Simulation summary

dimerized Ge(100) slab (2×1 reconstruction, one terminal H per dimer atom), band of the wag of CH2 bonded to C and N (mixed with the umbrella of CH3 bonded to C; one mode per cell) at the reacting site after the step Ge-H* + Hf(NEtMe)4 → Ge-NEtMe* + HfH(NEtMe)3, lateral cell size 1.3 nm² | r²SCAN+rVV10 (remark: not checked against measurements; the product may have lower forms) | infrared intensity per cell for polarization perpendicular to the surface: 1.4 km/mol
β-Si3N4(0001) (NH2: 6.0 nm⁻², NH: 6.0 nm⁻²), band of the N-N stretch of NH2 bonded to N (one mode per cell) at the reacting site after the step N-MoF5* + N2H4 → N-MoF4(NHNH2)* + HF (earlier: MoF6 binds at N-H and loses F as HF; one surface proton had also moved), lateral cell size 1.5 nm² | PBEsol (remark: not checked against measurements; the product may have lower forms; rough, from few k-points) | IIR per cell (in-plane, x + y): 13 km/mol
amorphous SiO2 slab bearing 4.1 OH per square nanometer of surface, band of the Si-O stretch of OH bonded to Hf and Si (one mode per cell) at the reacting site before the step (O)2HfCl2* + H2O → (O)2HfCl(OH)* + HCl (earlier: HfCl4 binds at O-H and loses Cl as HCl, then the grafted group loses Cl as HCl to another O-H), lateral cell size 1.5 nm² | PBEsol (remark: not checked against measurements; one small patch, and a learned potential made the glass) | infrared intensity per cell for polarization perpendicular to the surface: 33 km/mol
amorphous InGaZnO4 slab bearing 6.9 OH per square nanometer of surface, band of the bend of OH bonded to In and Zn (the higher in wavenumber of 2 such; one mode per cell) at the reacting site after the step O-H* + O-SiH2(NHtBu)* → (O)2SiH2* + tBuNH2 (earlier: SiH2(NHtBu)2 binds at O-H and loses NHtBu as tBuNH2), lateral cell size 1.2 nm² | r²SCAN+rVV10 (remark: not checked against measurements; one small patch, and a learned potential made the glass; the product may have lower forms) | infrared intensity per cell for polarization perpendicular to the surface: 1.0 km/mol
clean Mo(110), band of the scissor of CH2 bonded to two Mo and N (one mode per cell) at the reacting site after the step NMe2* → MeN=CH2* + H* (earlier: NMe2 is adsorbed alone), lateral cell size 1.1 nm² | r²SCAN+rVV10 (remark: not checked against measurements; the product may have lower forms) | infrared intensity per cell for polarization perpendicular to the surface: 2.4 km/mol
HfO2(-111) (monoclinic, hydroxylated, terminal OH 2.3/nm², bridging OH 2.3/nm²), band of the bend of OH bonded to two Hf (the higher in wavenumber of 2 such; one mode per cell) at the reacting site after the step O-H* + MoF6 → O-MoF5* + HF, lateral cell size 1.3 nm² | r²SCAN+rVV10 (remark: not checked against measurements; other bonds also changed, which the equation doesn't show; the product may have lower forms) | infrared intensity per cell for polarization perpendicular to the surface: 2.1 km/mol
dimerized Si(100) slab (2×1 reconstruction, one terminal H per dimer atom), band of the C-H stretch of CH bonded to two C and Hf (8 modes per cell) at the reacting site after the step Si-H* + Hf(MeCp)2Me(OMe) → Si-Hf(MeCp)2(OMe)* + CH4, lateral cell size 1.2 nm² | r²SCAN+rVV10 (remark: not checked against measurements; the product may have lower forms) | infrared intensity per cell for polarization perpendicular to the surface: 3.4 km/mol
GaN(0001) with Ga on-top site coverages θ(OH) = 0.75 and θ(H2O) = 0.25, band of the Ga-O stretch of OH2 bonded to Ga (mixed with the torsion of OH bonded to Ga; 4 modes per cell), lateral cell size 1.0 nm² | PBEsol (remark: not checked against measurements; the slab has an unscreened polarization field; another conformer than in r2SCAN+rVV10; rough, from few k-points) | IIR per cell (in-plane, x + y): 200 km/mol
ruthenium(0001) carrying a quarter monolayer of oxygen in hcp hollows, (2×2), band of the up-and-down vibration of H bonded to three Ru (one mode per cell) at the reacting site after the step RuCp2 → C10H9Ru* + H* (RuCp2 dissociates at a C-H bond of a ring), lateral cell size 1.0 nm² | rev-vdW-DF2 (remark: not checked against measurements; the product may have lower forms) | infrared intensity per cell for polarization perpendicular to the surface: 0.0 km/mol
hydroxylated (-111)-oriented monoclinic ZrO2 surface with 4.5 × 10¹⁴ bridging OH/cm², band of the O-H stretch of OH bonded to Hf and two Zr (one mode per cell) at the reacting site before the step O-HfCl3* + H2O → O-HfCl2(OH)* + HCl (earlier: HfCl4 binds at O-H and loses Cl as HCl), lateral cell size 1.3 nm² | PBEsol (remark: not checked against measurements; rough, from few k-points) | IIR per cell (in-plane, x + y): 4.0 km/mol
clean Ag(111), band of the antisymmetric C-H stretch of CH3 bonded to Si (6 modes per cell) at the reacting site after the step SiMe3(NMe2) → SiMe3* + NMe2*, lateral cell size 1.2 nm² | r²SCAN+rVV10 (remark: not checked against measurements; the product may have lower forms) | infrared intensity per cell for polarization perpendicular to the surface: 21 km/mol
clean Ir(111), band of the skeletal bend at CH bonded to two C and Ir (the 2nd highest in wavenumber of 3 such; 2 modes per cell) at the reacting site before the step C5H5* + H* → CpH (earlier: CpH dissociates at a bond to H), lateral cell size 1.0 nm² | r²SCAN+rVV10 (remark: not checked against measurements) | infrared intensity per cell for polarization perpendicular to the surface: 0.1 km/mol
clean Al(111), band of the symmetric C-H stretch of CH3 bonded to N (2 modes per cell) at the reacting site after the step SiMe3* → SiMe2* + Me* (earlier: SiMe3(NMe2) dissociates at its bond to NMe2), lateral cell size 1.1 nm² | PBEsol (remark: not checked against measurements; the product may have lower forms) | infrared intensity per cell for polarization perpendicular to the surface: 9.4 km/mol
fluorinated rutile TiO2(110), with 5.2 terminal F and 5.2 bridging F per nm², band of the symmetric Ti-F stretch of F bonded to two Ti (mixed with the motion of the slab's own bonds; 6 modes per cell), lateral cell size 1.1 nm² | PBEsol (remark: not checked against measurements; one of several forms of this termination; less sure, as it couples to atoms that were held) | infrared intensity per cell for polarization perpendicular to the surface: 63 km/mol
bare Ta(110), band of the bend of CH bonded to two C and two Ta (mixed with the C-C stretch of CH bonded to two C and Ta; the highest in wavenumber of 9 such; one mode per cell) at the reacting site after the step RuCp2 → Ru(C5H5)* + C5H5*, 1.2 nm² cell | r²SCAN+rVV10 (remark: not checked against measurements; the product may have lower forms) | infrared intensity per cell for polarization perpendicular to the surface: 0.0 km/mol
(NH2 + H)/AlN(10-10) at full coverage (one NH2 atop each surface Al, one H atop each surface N), band of the rock of NH2 bonded to Al (mixed with the wag of NH2 bonded to Al; the lower in wavenumber of 2 such; one mode per cell) at the reacting site after the step N-H* + Hf(NMe2)4 → N-Hf(NMe2)3* + HNMe2, lateral cell size 0.9 nm² | r²SCAN+rVV10 (remark: not checked against measurements; noisy force constants; the product may have lower forms; less sure, as it couples to atoms that were held) | infrared intensity per cell for polarization perpendicular to the surface: 1.2 km/mol